DFT results

Compound & Space group & Case & Method & Result \\
\hline
TiZr$_{2}$S$_{3}$Se$_{3}$ & P3m1 & - & r2SCAN+rVV10 & unit-cell parameter a 3.656 Å; c-axis lattice parameter 17.94 Å; theoretical density 4.504 g/cm3; mean NN distance 2.562 Å \\
Y$_{2}$SbSe & C2/m & - & DFT-PBEsol & average volume per atom 26.0 Å^3/atom \\
LaAgMo$_{2}$O$_{8}$ & I$\bar{4}$ & at a pressure of 5 GPa & DFT (r2SCAN) & static dielectric constant 12.7 \\
Li$_{5}$NBr$_{2}$ & Immm & under +3.38% shear between [010] and [100] & hybrid DFT (HSE06) & theoretical E$_{gap}$ 3.35 eV \\
AlWN$_{3}$ & Ama2 & - & DFT-PBEsol & average volume per atom 13.2 Å^3/atom \\
InYAl$_{4}$ & P$\bar{3}$m1 & - & PET-OMat-S (machine-learned potential) & G$_{VRH}$ 12.83 GPa; E$_{Hill}$ 36.01 GPa; c$_{11}$ 91.69 GPa; c$_{12}$ 42.43 GPa; c$_{13}$ 43.68 GPa; c$_{33}$ 118.6 GPa \\
ordered Ge$_{0.5}$Si$_{0.5}$O$_{2}$ & Cmmm & (001)-plane biaxial strain: -1% & HSE06+BSE & refractive index at 589 nm including excitonic effects 1.944 \\
Zr8LiPdAg2 & I4/mmm & +3% shear strain between [100] and [001] & r2SCAN+D3(BJ)-ATM & theoretical E$_{gap}$ 0.00 eV \\